DFT results

* bond scission of adsorbed CCH2CH2C that gives CCH2CHC* and H* on ruthenium (0001): harmonic transition-state theory on rev-vdW-DF2 (remark: this method missed its lab check on barriers) log10 of the forward rate constant in s⁻¹ at 200 °C 8.7, log10 of the forward rate constant in s⁻¹ at 300 °C 9.5, log10 of the forward rate constant in s⁻¹ at 400 °C 10.0, log10 of the reverse reaction rate per site in s⁻¹ at unit coverages and 300 °C 7.0